DFT results

formula & symmetry & system & method & remark & lattice thermal conductivity at 200 K [W/(m K)] & lattice thermal conductivity at 400 K [W/(m K)] & lattice thermal conductivity at 600 K [W/(m K)] \\
\hline
cubic diamond (carbon) & - & Sb on a lattice site, 1×10²⁰ cm⁻³ of defects in the +1 charge state, neglecting phonon-carrier scattering & PBEsol (partly with r2SCAN force constants) + T-matrix and Boltzmann transport & the same calculation in r2SCAN missed its lab check on dopants that give free carriers; from a small supercell, whose images affect the defect strongly & 627 & 442 & 400 \\
cubic indium oxide & - & C atom occupying an O lattice site, 1×10²⁰ cm⁻³ defects in the +4 charge state, C displaced on relaxation into an interstitial–vacancy-like pair, without phonon–carrier scattering & PBEsol (partly with r2SCAN force constants) + T-matrix and Boltzmann transport & the same calculation in r2SCAN missed its lab check on dopants that give free carriers; the defect's scattering is probably a little low; the change in the bonds probably reaches beyond the atoms calculated; rough, as an atom is too loosely held to be harmonic & 11.8 & 6.62 & 4.85 \\
4H-silicon carbide & P6_3mc & Ag atom occupying a Si lattice site, 4H crystal, h site of the Si sublattice, uncharged defects, spin 2S = 3, n_def = 1×10²⁰ cm⁻³, mean over all directions & r2SCAN + T-matrix and Boltzmann transport & this method missed its lab check; leaves out scattering by the defect's spin or reorientation & 236 & 123 & 87.5 \\
alpha-alumina & - & Be atom occupying an Al lattice site, off-centre Be configuration, q = -1, n_def = 1 × 10^20 cm^-3, phonon–electron scattering omitted, directional avg. & HSE06 (partly with r2SCAN force constants) + T-matrix and Boltzmann transport & the same calculation in r2SCAN missed its lab check on dopants that give free carriers; the defect's scattering is probably a little low & 58.7 & 23.3 & 15.3 \\
wurtzite AlN & P63mc & Fe on Al's site, neutral, 5 unpaired electrons, 1e20 defects/cm³, averaged over directions & HSE06 (partly with r2SCAN force constants) + T-matrix and Boltzmann transport & the same calculation in r2SCAN missed its lab check; leaves out scattering by the defect's spin or reorientation & 322 & 147 & 98.1 \\
magnesium oxide & - & B atom occupying a Mg lattice site, defect charge +1, B in a relaxed off-site position, scattering by free carriers excluded, 1e20 defects per cm³ & HSE06 (partly with r2SCAN force constants) + T-matrix and Boltzmann transport & the same calculation in r2SCAN missed its lab check on dopants that give free carriers; the defect's scattering is probably a little low & 61.7 & 31.4 & 21.0 \\
indium gallium zinc oxide & R3m & Zr atom occupying a Zn lattice site, ordered host, defect charge +2, defect density 1E20/cm³, carrier scattering of phonons omitted, direction-averaged & r2SCAN + T-matrix and Boltzmann transport & this method missed its lab check on dopants that give free carriers; the defect's scattering is probably a little low; the real, disordered material conducts heat much less well & 36.0 & 15.7 & 10.2 \\
BN & F-43m & P on B's site, charge +2, no free-carrier scattering, 1e20 defects/cm³ & r2SCAN + T-matrix and Boltzmann transport & this method missed its lab check on dopants that give free carriers; the defect's scattering is probably a little low & 985 & 378 & 289 \\
c-boron phosphide & - & Ga atom occupying a B lattice site, defect conc. 1E20/cm³, charge 0 & HSE06 (partly with r2SCAN force constants) + T-matrix and Boltzmann transport & the same calculation in r2SCAN missed its lab check & 283 & 137 & 97.8 \\
indium phosphide & - & Zr atom occupying an In lattice site, 1×10²⁰ cm⁻³ of defects in the +1 charge state, neglecting phonon-carrier scattering & PBEsol (partly with r2SCAN force constants) + T-matrix and Boltzmann transport & the same calculation in r2SCAN missed its lab check on dopants that give free carriers; the defect's scattering is probably a little low & 31.9 & 17.9 & 12.1 \\
gallium nitride & - & Na atom occupying a Ga lattice site, charge state -2, free-carrier scattering neglected, defect concentration 1 × 10²⁰ cm⁻³, directionally averaged & r2SCAN + T-matrix and Boltzmann transport & this method missed its lab check on dopants that give free carriers; the defect's scattering is probably a little low & 190 & 104 & 73.4 \\
beta-silicon nitride & - & Fe at an interstitial site, 1 × 10^20 defects per cm^3, each with charge +1 and 3 unpaired electrons, no scattering by free carriers, mean over crystal directions & HSE06 (partly with r2SCAN force constants) + T-matrix and Boltzmann transport & the same calculation in r2SCAN missed its lab check on dopants that give free carriers; the defect's scattering is probably a little low; leaves out scattering by the defect's spin or reorientation; this method makes the pure crystal's conductivity far too high & 223 & 104 & 66.2 \\
gallium arsenide & - & As vacancy, 1×10²⁰ cm⁻³ of defects in the +1 charge state, neglecting phonon-carrier scattering & PBEsol (partly with r2SCAN force constants) + T-matrix and Boltzmann transport & the same calculation in r2SCAN missed its lab check on dopants that give free carriers; the defect's scattering is probably a little low; a lower structure may have been missed; this charge state may not be the stable one & 17.7 & 10.9 & 8.10 \\
silicon & - & Ti at an interstitial site, defect density 1e20 cm-3, +1 charge state, 3 unpaired spins, electron-phonon scattering not included & r2SCAN + T-matrix and Boltzmann transport & this method missed its lab check on dopants that give free carriers; leaves out scattering by the defect's spin or reorientation & 150 & 74.8 & 51.1 \\
beta-gallium oxide & - & O vacancy, 1×10²⁰ cm⁻³ of +2 charged defects on 4-coordinated O sites, excluding scattering by free electrons and holes, mean over crystal directions & r2SCAN + T-matrix and Boltzmann transport & this method missed its lab check on dopants that give free carriers; the defect's scattering is probably a little low; a lower structure may have been missed; this charge state may not be the stable one & 23.0 & 11.5 & 7.78 \\
wurtzite ZnO & P63mc & Nb on Zn's site, charge +3, no free-carrier scattering, 1e20 defects/cm³, averaged over directions & PBEsol (partly with r2SCAN force constants) + T-matrix and Boltzmann transport & the same calculation in r2SCAN missed its lab check on dopants that give free carriers; the defect's scattering is probably a little low; the change in the bonds probably reaches beyond the atoms calculated & 33.2 & 18.5 & 12.7 \\